Simulation summary

Crystal  Symmetry  Case  Theory  Remark  Substitution energy [eV]
rhombohedral Ca2Pd3Zn  R-3m  Sr_Ca center, 1 out of 8  DFT (LDA)  doubtful: it includes the strain energy of another functional's geometry  0.30
rhombohedral BaCa3Ir  R-3m  Cs_Ba center, 1 out of 7  DFT-PBEsol  -  0.54
FeSi-type RuSi  P213  S_Ru center, 1 out of 16  DFT (r2SCAN)  -  3.70
BaSrCu  P1  Zn substituting for Cu (site 2 of 2), 1 in 12  PET-OMat-S (machine-learned potential)  -  -0.18